Calculated properties

With DFT (PBEsol), we obtain for MnIrCoAl [#129] (+2.4% uniaxial strain along [001]) a strain averaged over the two transverse directions of -0.874 %.
Calculations on Ti2Sn [#194] (-1.5% uniaxial strain along [11-20]) with DFT (r2SCAN) yield a strain averaged over the two transverse directions of 0.436 %.
Calculations on ordered Hf0.75Ti0.25Se1.25Te0.75 [#156] (+2.4% uniaxial strain along [1-100]) with r²SCAN+D3(BJ) yield a strain averaged over the two transverse directions of -0.447 %.
Calculations on TiPt8 [#139] (-1% uniaxial strain along [110]) with DFT (r2SCAN) yield a strain averaged over the two transverse directions of 0.391 %.